zinc blende indium antimonide, (110)-oriented surface, thickness t = 11.7 Å; LDA; conduction band minimum below the vacuum level: 4.4 eV; vs lab value: electron affinity 4.59 eV (single crystal, (110) face, photoelectric threshold minus gap)
SnGeSb2Te5 (space group Cm, #8), (010)-oriented surface, thickness t = 12.4 Å; r²SCAN; surface formation energy: 0.1 J m⁻²
GaIn5As2P4 (space group P1, #1); PBEsol; cell volume per atom: 25 Å³ per atom
actinium dihydride (space group Fm-3m, #225); r2SCAN+rVV10; DOS within ~0.2 eV of E_F: 0.286 states/eV per atom; average Fermi velocity: 5.983 10⁵ m/s